DFT results

According to DFT-PBE, AlGaInYN4 (Cm, #8) (remark: doubtful: it includes the strain energy of another functional's geometry) has an excess enthalpy over a mechanical mixture of Cm In2GaAlN4 and Cm Y2GaAlN4 of 6.635 meV per atom.